First-principles data

With r2SCAN meta-GGA, we obtain for a Fe8Si(101) slab in I4/mmm, #139 (d_slab = 9.3 Å) a work function of 4.1 eV.

With DFT (PBEsol), we obtain for the (100) surface of FePdNi in I4mm (3.9 Å film) a work function of 4.5 eV.

With SG4, we obtain for the (11-20) surface of Y2RhZn6 in P-3m1 (11.1 Å film) a work function of 3.9 eV.

With SCAN+rVV10, we obtain for a TiNbAl(10-10) slab in P6_3/mmc, #194 (d_slab = 7.9 Å) a work function of 4.1 eV.